We ran DFT-r2SCAN on an isolated 1.11 nm thick (10-11) slab of titanium (Ti) (space group No. 194) (10 atomic layers thick, outermost Ti layer on each side 0.37 Å from the subsurface layer before relaxation) (remark: magnetic here, unlike the bulk, perhaps spuriously; functionals differ widely on its moments) and found that its N(E_F) is 0.676 states/(eV atom).
When an unsupported nanowire of diameter 0.58 nm with its axis along [110], made of triniobium aluminide (Nb3Al) (space group No. 223) (wire stoichiometry Al3Nb8, 11 atoms in the 1D unit cell) is calculated with RPBE on rescaled r²SCAN geometries (remark: partly reconstructed from the ideal cut; functionals differ widely on its moments), the N(E_F) is 0.733 states/(eV atom).